Q: What does DFT-r2SCAN give for SrCoPdGa (space group Pmm2) (1 + 1 superlattice)?
A: The electronic density of states near the Fermi level (within about 0.4 eV) is 0.558 states/eV per atom, the degree of spin polarisation around EF is -34.82 % and the max. atomic spin moment ms is 1.559 μB.

Q: What does PBEsol+D3(BJ) give for ordered Ba2Zn0.5Cd0.5 (space group P4/mmm) (1 + 1 superlattice)?
A: The electronic density of states near the Fermi level (within about 0.4 eV) is 1.023 states/eV per atom.